DFT results

RPBE//r2SCAN+rVV10 predicts that the reaction O-AlEt2* + NH2 → O-AlEt(CH2CH2)* + NH3 (hydrogen abstraction by a radical; following O-H* + AlEt3 → O-AlEt2* + C2H6; the grafted Al is bonded to one O and one OH of the surface) on (101) surface of α-cristobalite SiO2 with 4.9 Q³ silanols per nm² (1.63 nm² cell) (remark: not checked against measurements) has a net energy change from isolated reactants to isolated products of -0.54 eV, an E(adsorbed products before desorption) − E(separated reactants) of -1.01 eV and a ΔE for desorption of the volatile product of 0.46 eV.

LAK on r2SCAN geometries predicts that an O atom (bonded to 2 Ga and 1 Zn; 3.84 Å from the defect) at an O vacancy (charge 0; the missing O was bonded to 1 Ga and 2 Zn; nearest metals Zn at 1.6 Å, Ga at 1.7 Å, Zn at 1.8 Å, Zn at 2.7 Å and Zn at 3.3 Å) in amorphous InGaZnO4 (remark: such values missed their lab check; a learned potential made the glass) has a ¹⁷O quadrupolar coupling constant C_Q of 4.82 MHz.